{"formula": "Mg3CoPd2Sn3", "sg": "P-62m", "xc": "r2SCAN meta-GGA", "slope of ln(magnetic moment) vs. ln(volume)": 2.68, "inverse volume compressibility [GPa]": 89.0}
{"formula": "MgTiZnIn", "sg": "Pmmm", "xc": "r2SCAN meta-GGA", "slope of ln(magnetic moment) vs. ln(volume)": 1.99, "inverse volume compressibility [GPa]": 79.5}
{"formula": "ZrCrPt6", "sg": "P4/mmm", "xc": "r2SCAN meta-GGA", "slope of ln(magnetic moment) vs. ln(volume)": 0.48, "inverse volume compressibility [GPa]": 235}
{"formula": "LaCrAsO", "sg": "P4/nmm", "xc": "r2SCAN meta-GGA", "slope of ln(magnetic moment) vs. ln(volume)": 0.56, "inverse volume compressibility [GPa]": 77.5}
{"formula": "Fe3Al9Si", "sg": "P63/mmc", "xc": "r2SCAN meta-GGA", "slope of ln(magnetic moment) vs. ln(volume)": 3.92, "inverse volume compressibility [GPa]": 121}
{"formula": "Y5ZrZn6", "sg": "Cmmm", "xc": "r2SCAN meta-GGA", "slope of ln(magnetic moment) vs. ln(volume)": 1.61, "inverse volume compressibility [GPa]": 70.6}
{"formula": "NbCo", "sg": "Cmcm", "xc": "r2SCAN meta-GGA", "slope of ln(magnetic moment) vs. ln(volume)": 3.94, "inverse volume compressibility [GPa]": 190}
{"formula": "SrGaIrO6", "sg": "P312", "xc": "r2SCAN meta-GGA", "slope of ln(magnetic moment) vs. ln(volume)": 0.05, "inverse volume compressibility [GPa]": 91.4}
{"formula": "GdBiO3", "sg": "Cm", "xc": "r2SCAN meta-GGA", "slope of ln(magnetic moment) vs. ln(volume)": 0.01, "inverse volume compressibility [GPa]": 59.7}
{"formula": "Li2Co12P7", "sg": "P-6", "xc": "r2SCAN meta-GGA", "slope of ln(magnetic moment) vs. ln(volume)": 5.46, "inverse volume compressibility [GPa]": 191}
{"formula": "ordered Ba0.75Sr0.25In", "sg": "P4/mmm", "xc": "r2SCAN meta-GGA", "slope of ln(magnetic moment) vs. ln(volume)": 2.62, "inverse volume compressibility [GPa]": 23.8}
{"formula": "O3-type NaTiS2", "xc": "r2SCAN meta-GGA", "slope of ln(magnetic moment) vs. ln(volume)": 0.26, "inverse volume compressibility [GPa]": 63.0}